First-principles data

TaNb2Mo3 (space group Cmmm) / OFR2 / density of states within about 0.4 eV of the Fermi level: 0.733 states/eV per atom
TiRhCu4 (space group No. 216) / r2SCAN+rVV10 (remark: doubtful: the average over energy may be far from the value at the Fermi level itself, and can even change the other way) / density of states within about 0.4 eV of the Fermi level: 0.608 states/eV per atom
V3Mo3Si2 (space group No. 155), (1,1) superlattice / PBEsol / density of states within about 0.4 eV of the Fermi level: 0.500 states/eV per atom
Nb2V2CrMoAl2 (space group No. 31), (2,2) superlattice / PBEsol (remark: doubtful: the average over energy may be far from the value at the Fermi level itself, and can even change the other way) / density of states within about 0.4 eV of the Fermi level: 1.131 states/eV per atom